Experimentally, FeSb2 (Pnnm) has a formation enthalpy of -15.1 kJ/mol (298 K). According to r2SCAN, iron diantimonide (space group Pnnm, #58) has a formation energy from the elements of 0.08 eV per atom.